Relaxed structures from a DFT study of the In vacancy at the In core of the Lomer edge dislocation in InP (F-43m)

They can include metastable forms and reference structures, such as a clean host or a free molecule. Learned potentials proposed many of the starting structures, and made any amorphous part.

The defect in the dipole's cell (In279P280, charge +2), relaxed in r2SCAN:
559
Lattice="20.6708 -20.9767 -2.0937 20.6722 20.9767 2.0832 0 0 16.707" pbc="T T T"
P 11.048 -5.41 -0.27
In 9.007 -6.913 -0.06
In 13.116 -6.901 -0.069
In 12.436 -1.369 -0.059
In 20.699 -18.759 -0.004
P 22.861 -17.259 -0.009
P 18.73 -17.201 -0.004
In 21.269 -12.776 -0.005
In 25.402 -12.804 -0.005
In 17.211 -12.653 0.001
In 13.138 -12.472 -0.001
P 27.555 -11.351 -0.007
P 23.351 -11.266 -0.005
P 19.283 -11.208 -0.003
P 11.023 -11.119 0.004
P 15.227 -11.104 0.005
In 17.228 -6.86 0.001
In 21.211 -6.744 -0.007
In 25.363 -6.736 -0.007
In 29.588 -6.655 -0.007
In 33.804 -6.656 -0.007
P 15.139 -5.456 0.019
P 6.979 -5.444 0.041
P 19.126 -5.224 -0.007
P 23.236 -5.223 -0.007
P 27.416 -5.177 -0.006
P 35.978 -5.179 -0.009
P 31.696 -5.069 -0.007
In 16.319 -0.852 0.008
In 1.563 -0.76 0.009
In 20.474 -0.769 -0.003
In 24.684 -0.738 -0.005
In 28.96 -0.654 -0.008
In 34.426 -0.654 -0.009
In 38.699 -0.736 -0.009
In 5.711 -0.834 0.053
In 9.727 -1.048 0.221
P 8.963 -8.279 2.049
P 13.084 -8.271 2.046
In 11.006 -4.131 2.017
P 20.224 -20.201 2.085
In 23.124 -15.783 2.082
In 19.003 -15.739 2.087
P 25.286 -14.323 2.079
P 21.113 -14.249 2.083
P 17.112 -14.08 2.09
In 19.302 -9.766 2.086
In 23.369 -9.762 2.083
In 27.551 -9.798 2.082
In 11.029 -9.706 2.079
In 15.193 -9.665 2.066
P 17.271 -8.264 2.091
P 25.452 -8.258 2.081
P 21.312 -8.223 2.081
P 29.622 -8.213 2.081
In 7.007 -3.997 2.13
In 15.009 -4.029 2.1
In 18.912 -3.771 2.088
In 23.022 -3.741 2.084
In 27.267 -3.664 2.082
In 36.116 -3.665 2.08
In 31.692 -3.515 2.081
P 9.05 -2.595 2.086
P 12.968 -2.613 2.081
P 5.218 -2.272 2.11
P 16.793 -2.283 2.09
P 20.882 -2.22 2.085
P 25.046 -2.207 2.083
P 38.336 -2.206 2.079
P 29.362 -2.116 2.081
P 34.022 -2.116 2.08
In 8.517 2.034 2.11
In 13.514 1.967 2.075
In 4.208 2.187 2.092
In 17.828 2.175 2.084
In 22.012 2.212 2.084
In 26.097 2.246 2.083
In 37.29 2.249 2.079
In 29.916 2.748 2.082
In 33.47 2.749 2.08
P 11.017 3.2 2.083
P 6.466 3.603 2.078
P 15.557 3.571 2.068
P 19.848 3.71 2.082
P 23.983 3.771 2.083
P 27.809 4.065 2.083
P 35.577 4.067 2.08
P 31.693 4.464 2.082
In 8.947 8.018 2.09
In 13.099 8.012 2.089
In 17.314 8.162 2.086
In 21.451 8.198 2.083
In 25.508 8.319 2.086
In 29.584 8.502 2.083
P 11.025 9.604 2.087
P 15.163 9.62 2.086
P 19.366 9.705 2.084
P 23.439 9.771 2.082
P 27.492 9.869 2.087
In 25.521 14.124 2.084
In 17.359 14.237 2.085
In 21.516 14.23 2.081
P 19.492 15.752 2.083
P 23.615 15.754 2.079
P 11.018 -5.528 4.125
In 27.53 11.303 4.149
In 20.695 -18.756 4.174
P 22.855 -17.255 4.171
P 18.725 -17.198 4.177
In 21.265 -12.776 4.172
In 25.402 -12.81 4.17
In 17.191 -12.631 4.167
In 13.132 -12.452 4.172
P 27.554 -11.355 4.169
P 23.35 -11.269 4.17
P 19.279 -11.206 4.174
P 11.022 -11.091 4.171
P 15.211 -11.069 4.159
In 8.954 -6.92 4.171
In 13.094 -6.913 4.168
In 17.206 -6.839 4.175
In 21.214 -6.748 4.171
In 25.365 -6.738 4.17
In 29.588 -6.656 4.169
In 33.798 -6.658 4.169
P 6.929 -5.447 4.18
P 15.117 -5.444 4.18
P 19.134 -5.233 4.174
P 23.241 -5.228 4.171
P 27.418 -5.179 4.17
P 35.967 -5.18 4.168
P 31.693 -5.069 4.169
In 9.664 -1.219 4.199
In 12.401 -1.237 4.181
In 1.552 -0.761 4.181
In 5.709 -0.828 4.195
In 16.337 -0.848 4.18
In 20.488 -0.766 4.174
In 24.692 -0.737 4.173
In 28.964 -0.653 4.17
In 34.422 -0.653 4.169
In 38.692 -0.735 4.168
P 7.938 0.605 4.174
P 14.109 0.597 4.172
P 3.744 0.744 4.179
P 18.296 0.737 4.173
P 22.489 0.772 4.174
P 26.698 0.833 4.172
P 36.688 0.834 4.169
P 30.576 1.373 4.172
P 32.809 1.373 4.17
In 11.023 4.809 4.18
In 6.664 5.104 4.177
In 15.376 5.079 4.164
In 19.589 5.186 4.171
In 23.711 5.232 4.173
In 27.696 5.494 4.172
In 35.691 5.496 4.169
In 31.695 5.812 4.171
P 8.924 6.439 4.174
P 13.122 6.433 4.172
P 17.423 6.64 4.168
P 21.602 6.724 4.17
P 25.602 6.894 4.175
P 29.589 7.126 4.175
P 33.798 7.127 4.174
In 11.024 11.169 4.176
In 15.166 11.172 4.175
In 19.348 11.207 4.172
In 23.421 11.216 4.168
P 17.267 12.715 4.172
P 25.461 12.722 4.172
P 13.099 12.762 4.175
P 21.408 12.752 4.169
In 19.684 17.235 4.175
In 23.781 17.203 4.182
P 21.821 18.761 4.174
P 27.503 9.903 6.242
P 20.224 -20.204 6.26
In 23.122 -15.782 6.26
In 18.993 -15.726 6.261
P 25.284 -14.322 6.261
P 21.11 -14.248 6.261
P 17.102 -14.06 6.261
In 19.302 -9.759 6.26
In 23.372 -9.765 6.258
In 27.552 -9.8 6.256
In 11.024 -9.696 6.262
In 15.212 -9.687 6.262
P 8.928 -8.316 6.262
P 13.11 -8.308 6.262
P 17.271 -8.258 6.262
P 25.454 -8.259 6.258
P 21.317 -8.225 6.26
P 29.621 -8.213 6.257
In 11.023 -4.142 6.262
In 7.04 -4.017 6.262
In 15.004 -4.022 6.264
In 18.917 -3.77 6.261
In 23.026 -3.743 6.26
In 27.269 -3.665 6.259
In 36.115 -3.666 6.256
In 31.692 -3.516 6.257
P 9.068 -2.601 6.262
P 12.975 -2.604 6.263
P 5.241 -2.284 6.263
P 16.801 -2.285 6.263
P 20.889 -2.221 6.261
P 25.05 -2.208 6.26
P 38.334 -2.208 6.255
P 29.364 -2.117 6.258
P 34.021 -2.117 6.257
In 8.517 2.017 6.263
In 13.534 2.002 6.263
In 4.205 2.196 6.265
In 17.838 2.181 6.262
In 22.018 2.216 6.263
In 26.1 2.249 6.261
In 37.286 2.251 6.258
In 29.916 2.751 6.261
In 33.469 2.751 6.258
P 11.023 3.2 6.263
P 6.466 3.602 6.264
P 15.579 3.594 6.263
P 19.857 3.716 6.262
P 23.988 3.776 6.264
P 27.81 4.07 6.263
P 35.575 4.07 6.26
P 31.693 4.467 6.261
In 8.946 8.012 6.263
In 13.1 8.005 6.262
In 17.31 8.151 6.261
In 21.452 8.199 6.258
In 25.523 8.341 6.252
In 29.587 8.523 6.255
P 11.025 9.599 6.263
P 15.163 9.616 6.262
P 19.362 9.699 6.258
P 23.439 9.774 6.257
In 25.509 14.139 6.263
In 17.347 14.234 6.262
In 21.495 14.224 6.262
P 19.471 15.747 6.261
P 23.577 15.74 6.264
In 20.698 -18.757 8.345
P 22.861 -17.259 8.35
P 18.728 -17.2 8.346
In 21.263 -12.773 8.348
In 25.399 -12.803 8.346
P 27.553 -11.351 8.346
P 23.347 -11.265 8.349
P 19.278 -11.204 8.348
In 17.206 -6.839 8.349
In 21.214 -6.748 8.348
In 25.366 -6.739 8.347
In 29.588 -6.657 8.345
In 33.798 -6.658 8.345
P 6.929 -5.447 8.343
P 15.117 -5.444 8.348
P 19.134 -5.233 8.348
P 23.241 -5.228 8.348
P 27.419 -5.179 8.347
P 35.967 -5.181 8.345
P 31.693 -5.069 8.346
In 9.664 -1.22 8.326
In 12.4 -1.238 8.344
In 1.553 -0.763 8.35
In 5.709 -0.829 8.332
In 16.337 -0.848 8.345
In 20.487 -0.767 8.348
In 24.692 -0.738 8.348
In 28.963 -0.655 8.346
In 34.422 -0.655 8.345
In 38.692 -0.736 8.343
P 22.488 0.77 8.349
P 26.698 0.831 8.348
P 36.688 0.832 8.345
P 30.576 1.371 8.347
P 32.809 1.37 8.345
In 11.023 4.809 8.346
In 23.721 5.247 8.349
In 27.699 5.505 8.348
In 35.688 5.506 8.345
In 31.694 5.822 8.346
P 25.611 6.916 8.348
P 29.591 7.141 8.346
P 33.795 7.141 8.346
In 11.022 11.168 8.35
In 15.162 11.171 8.35
In 19.338 11.202 8.348
In 23.411 11.215 8.348
In 27.501 11.283 8.346
P 17.26 12.713 8.349
P 21.393 12.745 8.348
P 25.443 12.717 8.346
In 19.684 17.233 8.349
In 23.794 17.211 8.347
P 21.823 18.758 8.348
In 17.191 -12.63 8.355
In 13.132 -12.451 8.352
P 11.022 -11.09 8.353
P 15.211 -11.068 8.364
In 8.954 -6.92 8.353
In 13.094 -6.913 8.357
P 11.018 -5.527 8.399
P 7.939 0.605 8.352
P 14.108 0.597 8.354
P 3.744 0.744 8.351
P 18.296 0.736 8.35
In 6.663 5.105 8.351
In 15.378 5.081 8.36
In 19.593 5.189 8.352
P 8.924 6.439 8.353
P 13.123 6.433 8.354
P 17.425 6.642 8.356
P 21.605 6.729 8.35
P 13.095 12.762 8.351
P 20.233 -20.204 10.437
In 23.125 -15.781 10.435
In 19.004 -15.738 10.434
P 25.283 -14.315 10.435
P 21.113 -14.248 10.437
P 17.112 -14.079 10.432
In 19.302 -9.765 10.436
In 23.369 -9.76 10.437
In 27.551 -9.797 10.434
In 11.029 -9.706 10.446
P 17.27 -8.263 10.433
P 25.452 -8.257 10.437
P 21.311 -8.222 10.44
P 29.621 -8.211 10.435
In 7.008 -3.998 10.394
In 15.009 -4.029 10.427
In 18.912 -3.772 10.435
In 23.022 -3.742 10.435
In 27.267 -3.665 10.435
In 36.116 -3.666 10.433
In 31.692 -3.516 10.434
P 9.05 -2.595 10.439
P 12.968 -2.613 10.446
P 5.219 -2.273 10.417
P 16.794 -2.284 10.435
P 20.882 -2.221 10.437
P 25.046 -2.208 10.437
P 38.336 -2.207 10.432
P 29.362 -2.117 10.435
P 34.022 -2.117 10.434
In 8.518 2.035 10.415
In 4.208 2.186 10.437
In 17.829 2.176 10.439
In 22.014 2.214 10.436
In 26.098 2.249 10.435
In 37.288 2.25 10.431
In 29.916 2.75 10.434
In 33.47 2.75 10.431
P 11.017 3.201 10.443
P 19.849 3.712 10.441
P 23.984 3.774 10.433
P 27.809 4.068 10.432
P 35.576 4.069 10.43
P 31.693 4.466 10.43
In 8.946 8.019 10.437
In 13.099 8.012 10.438
In 17.314 8.163 10.439
In 21.454 8.202 10.439
In 25.524 8.343 10.443
In 29.587 8.524 10.437
P 11.024 9.604 10.439
P 15.163 9.621 10.44
P 19.367 9.706 10.44
P 23.44 9.776 10.439
P 27.504 9.904 10.45
In 25.509 14.139 10.43
In 17.347 14.234 10.438
In 21.495 14.223 10.434
P 19.471 15.747 10.437
P 23.577 15.74 10.431
In 15.193 -9.665 10.458
P 8.963 -8.279 10.475
P 13.084 -8.271 10.479
In 11.006 -4.131 10.507
In 13.514 1.968 10.45
P 6.466 3.603 10.45
P 15.558 3.573 10.456
In 9.728 -1.05 12.306
In 20.702 -18.757 12.524
P 22.865 -17.258 12.524
P 18.731 -17.201 12.524
In 21.269 -12.775 12.525
In 25.402 -12.802 12.524
In 17.21 -12.653 12.521
In 13.138 -12.471 12.525
P 23.35 -11.265 12.525
P 27.555 -11.349 12.523
P 19.283 -11.208 12.524
P 11.023 -11.119 12.52
P 15.227 -11.104 12.519
In 17.228 -6.86 12.524
In 21.211 -6.744 12.529
In 25.362 -6.736 12.525
In 29.588 -6.655 12.523
In 33.803 -6.656 12.523
P 15.139 -5.456 12.508
P 6.979 -5.443 12.484
P 19.126 -5.225 12.531
P 23.235 -5.224 12.527
P 27.416 -5.177 12.525
P 35.978 -5.179 12.522
P 31.696 -5.069 12.523
In 16.32 -0.852 12.516
In 1.563 -0.759 12.521
In 5.712 -0.834 12.474
In 20.475 -0.768 12.524
In 24.684 -0.738 12.524
In 28.96 -0.654 12.523
In 34.426 -0.654 12.522
In 38.699 -0.736 12.519
P 3.758 0.74 12.535
P 18.277 0.73 12.531
P 22.477 0.768 12.526
P 26.692 0.83 12.523
P 36.694 0.832 12.521
P 30.576 1.371 12.522
P 32.81 1.371 12.52
In 11.02 4.825 12.519
In 6.662 5.12 12.528
In 15.379 5.098 12.527
In 19.589 5.189 12.527
In 23.711 5.233 12.523
In 27.696 5.495 12.522
In 35.692 5.497 12.519
In 31.695 5.812 12.52
P 8.923 6.449 12.528
P 13.122 6.441 12.528
P 17.427 6.65 12.528
P 21.602 6.726 12.526
P 25.602 6.895 12.52
P 29.59 7.126 12.517
P 33.798 7.127 12.517
In 11.024 11.172 12.527
In 15.166 11.175 12.528
In 19.349 11.211 12.528
In 23.422 11.217 12.529
In 27.53 11.304 12.544
P 17.268 12.717 12.528
P 25.461 12.722 12.521
P 13.099 12.764 12.528
P 21.409 12.754 12.529
In 19.684 17.234 12.523
In 23.781 17.202 12.513
P 21.822 18.76 12.523
In 9.006 -6.913 12.585
In 13.117 -6.902 12.593
In 12.437 -1.369 12.585
P 14.055 0.545 12.568
P 7.921 0.619 12.557
P 11.049 -5.411 12.793
P 20.233 -20.204 14.611
In 23.126 -15.781 14.612
In 19.004 -15.738 14.614
P 25.283 -14.315 14.612
P 21.113 -14.249 14.613
P 17.113 -14.077 14.614
In 19.311 -9.769 14.615
In 23.373 -9.763 14.614
In 27.553 -9.797 14.612
In 11.029 -9.746 14.616
In 15.243 -9.727 14.616
P 8.928 -8.366 14.616
P 13.125 -8.37 14.616
P 17.278 -8.268 14.616
P 25.454 -8.257 14.613
P 21.317 -8.224 14.614
P 29.622 -8.211 14.612
In 6.899 -4.2 14.616
P 10.823 -4.127 14.615
In 14.937 -4.118 14.617
In 18.832 -3.767 14.615
In 22.988 -3.739 14.613
In 27.255 -3.663 14.612
In 36.134 -3.665 14.61
In 31.695 -3.515 14.611
P 12.68 -2.929 14.617
P 16.655 -2.299 14.616
P 5.41 -2.242 14.617
P 20.823 -2.228 14.614
P 25.022 -2.21 14.613
P 38.369 -2.21 14.609
P 29.356 -2.118 14.611
P 34.034 -2.119 14.61
In 13.52 2.018 14.617
In 8.539 2.072 14.617
In 4.218 2.195 14.618
In 17.828 2.181 14.615
In 22.011 2.213 14.614
In 26.096 2.247 14.612
In 37.291 2.25 14.608
In 29.916 2.748 14.611
In 33.47 2.749 14.609
P 11.024 3.223 14.616
P 6.469 3.617 14.617
P 15.569 3.595 14.616
P 19.849 3.713 14.615
P 23.982 3.771 14.612
P 27.809 4.065 14.611
P 35.577 4.067 14.608
P 31.693 4.464 14.609
In 8.947 8.022 14.617
In 13.098 8.015 14.617
In 17.313 8.164 14.616
In 21.45 8.199 14.615
In 25.508 8.319 14.609
In 29.584 8.502 14.609
P 11.025 9.607 14.617
P 15.163 9.622 14.617
P 19.367 9.706 14.615
P 23.439 9.772 14.614
P 27.492 9.869 14.606
In 25.522 14.124 14.61
In 17.36 14.238 14.617
In 21.517 14.231 14.617
P 19.492 15.752 14.616
P 23.616 15.753 14.616
P 14.054 0.544 16.665
P 7.92 0.619 16.676
P 3.757 0.741 16.701
P 18.276 0.729 16.699
P 22.477 0.767 16.701
P 26.692 0.83 16.7
P 36.694 0.832 16.697
P 30.576 1.371 16.7
P 32.81 1.371 16.698
In 11.02 4.824 16.714
In 6.662 5.12 16.706
In 15.379 5.098 16.705
In 19.589 5.188 16.703
In 23.711 5.233 16.701
In 27.694 5.492 16.7
In 35.695 5.495 16.698
In 31.695 5.809 16.699
P 8.923 6.449 16.706
P 13.122 6.441 16.705
P 17.428 6.65 16.703
P 21.602 6.725 16.702
P 25.602 6.895 16.701
P 29.589 7.122 16.699
P 33.799 7.124 16.699
In 11.025 11.172 16.706
In 15.166 11.175 16.705
In 19.346 11.208 16.704
In 23.416 11.213 16.702
In 27.488 11.246 16.7
P 17.268 12.717 16.704
P 25.458 12.718 16.7
P 13.099 12.764 16.705
P 21.407 12.752 16.702
In 19.728 17.236 16.703
In 23.87 17.213 16.701
P 21.898 18.761 16.702
